Calculated properties

According to rev-vdW-DF2, P absorbed interstitially just under the (10$\bar{1}$0) surface of Ru (1.4 P atoms/nm², most stable site 2.15 to 4.3 Å deep) (remark: metastable, as a structure with a displaced host atom lies over 1 eV lower) has a max. host atom displacement of 0.71 angstrom and a host deformation energy of 3.67 eV.

At the rev-vdW-DF2 level, the saddle point for C migration into the Sc-terminated (010) surface of ScSi (axes c < a < b, 1.7 C atoms/nm², between its most stable site on the surface and that up to 2.15 Å deep) (remark: run without spin, though it may be magnetic) shows a max. host atom displacement of 0.77 angstrom and a host deformation energy of 1.08 eV.